Computed values

Crystal  Symmetry  Theory  Remark  Highest-frequency Γ mode without LO–TO splitting [cm-1]
cubic HgBaKSb  F$\bar{4}$3m  PET-OMat-S (machine-learned potential)  without LO-TO splitting  113
Nb3WMo6  P21/m  PET-OMAD-S (machine-learned potential)  without LO-TO splitting  253
trigonal CuLiNaF$_{6}$  P312  SevenNet-0 (machine-learned potential)  without LO-TO splitting  442
monoclinic Hf$_{3}$C$_{2}$O  C2/m  MACE-MPA-0 (machine-learned potential)  without LO-TO splitting  564
hexagonal BiBaK  P6$_{3}$/mmc  DFT-PBEsol  without LO-TO splitting  131
tetragonal Co$_{4}$Ir$_{3}$  I4/mmm  DFT-PBEsol  without LO-TO splitting  271
hexagonal GaAuSc  P6$_{3}$/mmc  DFT-PBEsol  without LO-TO splitting  266
rhombohedral Sn$_{4}$Rh$_{3}$  R$\bar{3}$m  DFT-PBEsol  without LO-TO splitting  202
tetragonal Al$_{4}$Mo$_{2}$Sc  I4/mmm  PET-OMAD-S (machine-learned potential)  without LO-TO splitting  412
tetragonal IrRu$_{2}$Si$_{3}$  P4/mmm  DFT-PBEsol  without LO-TO splitting  435
rhombohedral CrLiSe$_{2}$  R$\bar{3}$m  DFT-PBEsol  without LO-TO splitting  279
Li2PbGeSe4  I-42m  SevenNet-l3i5 (machine-learned potential)  without LO-TO splitting  322
trigonal Ni$_{3}$Co$_{8}$Fe  P$\bar{3}$1m  DFT-PBEsol  without LO-TO splitting  287
monoclinic CuRuO$_{4}$  P2$_{1}$/c  SevenNet-0 (machine-learned potential)  without LO-TO splitting  640
tetragonal LuLiS$_{2}$  I4$_{1}$/amd  MACE-MPA-0 (machine-learned potential)  without LO-TO splitting  282
orthorhombic InBi$_{3}$Te$_{6}$  Cmc2$_{1}$  DFT-PBEsol  without LO-TO splitting  179